the study of doping limits (r2SCAN, against HSE06's band edges) run on Bi₂SeS₂ (Pnma, orthorhombic) finished: n-type doping limit below the conduction-band bottom = 0.07 eV
r2SCAN+U run on Ba₂FeUO₆ (Fm-3m, cubic) finished: shear modulus = 73 GPa, Young's modulus = 188 GPa
r2SCAN+rVV10 run on Pb₃O₂Br₂ (C2/m, monoclinic) finished: density = 7.67 g/cm³, energy above competing phases = 74 meV/atom, cohesive energy = 3.75 eV/atom
DFT-r2SCAN run on Li4Zr3S8 (P4132) finished: bulk modulus = 45 GPa